{"formula": "MnP2O6", "sg": "I-42m", "lab value": "MnP2O6 (amorphous): density 2.92 g/cm³ (melt-quenched glass)", "xc": "PBE", "density ρ [g/cm^3]": 1.88, "energy relative to the most stable decomposition products [meV per atom]": -24, "cohesion energy [eV/atom]": 5.29}
{"formula": "NiTeS", "sg": "P2_1", "xc": "r2SCAN+rVV10", "density ρ [g/cm^3]": 6.05, "energy relative to the most stable decomposition products [meV per atom]": 121, "cohesion energy [eV/atom]": 3.73}